Computed values

When CaRuCoAs2 (space group I-4m2, #119) is calculated with MACE-MPA-0 (machine-learned potential) (remark: doubtful: it relaxed to a cell whose proportions differ from the given one's by over 8%), the elastic modulus C44 is 16.65 GPa, the Voigt-Reuss-Hill Poisson ratio ν_VRH is 0.307, the aggregate compressional wave velocity VP is 3.987 km/s, the vt (polycrystal) is 2.102 km/s and the elastic-constant Debye temperature TD is 268.6 K.
We ran PBEsol on InAl3Sb4 (space group P-4m2, #115) (cell parameters taken from GaAl3Sb4) and found that its hole conductivity effective mass (directional harmonic mean) is 0.160 m_e.